First-principles data

amorphous InGaZnO₄ (a-InGaZnO₄), Ga atom (bonded to 5 O; 2.34 Å from the defect) at an O vacancy holding two H (charge +2; as one H on metal and a hydroxyl; the missing O was bonded to 2 In, 1 Ga and 1 Zn; nearest metals In at 2.0 Å, Zn at 2.1 Å, Ga at 2.3 Å, In at 2.8 Å and Zn at 3.2 Å) / DFT-r2SCAN (remark: such values missed their lab check; a learned potential made the glass) / quadrupole coupling C_Q of ⁷¹Ga: -12.0 MHz / field-gradient asymmetry η: 0.58
amorphous Ga₂O₃ (a-Ga₂O₃), Ga atom (bonded to 4 O; 3.43 Å from the defect) at an O vacancy (charge 0; the missing O was bonded to 4 Ga; nearest metals Ga at 1.5 Å, Ga at 1.8 Å, Ga at 2.3 Å, Ga at 2.3 Å and Ga at 3.4 Å) / HSE06 on r²SCAN geometries (remark: such values missed their lab check; a learned potential made the glass) / quadrupole coupling C_Q of ⁷¹Ga: -23.9 MHz